Calculated properties

At the DFT (r2SCAN) level, Pt substituting for W (Pt_W) in tungsten semicarbide (W₂C) (P3̄1m) shows a Bader charge of Pt of -0.45 e, a magnetic moment of Pt of 0 μB, a relaxation volume of 2.0 Å³, a shortest Pt-C distance of 2.12 Å and a shortest Pt-W distance of 2.75 Å.

At the DFT (r2SCAN) level, Pt diffusing interstitially in Ti₂AlN (P6₃/mmc) shows a Bader charge of Pt (in the lowest state) of -3.61 e, a magnetic moment of Pt (in the lowest state) of 0 μB, a relaxation volume (in the lowest state) of 15.7 Å³, a shortest Pt-Al distance (in the lowest state) of 2.27 Å and a shortest Pt-Ti distance (in the lowest state) of 2.81 Å.

According to DFT (r2SCAN), Pt diffusion via vacancies in ditantalum nitride (Ta₂N) (P3̄1m) (Ta-site substitutional–vacancy pair, vacancy also on the Ta site) has a Bader charge of Pt (in the lowest state) of -1.24 e, a magnetic moment of Pt (in the lowest state) of 0 μB, a relaxation volume (in the lowest state) of -2.3 Å³, a shortest Pt-Ta distance (in the lowest state) of 2.47 Å and a shortest Pt-N distance (in the lowest state) of 2.90 Å.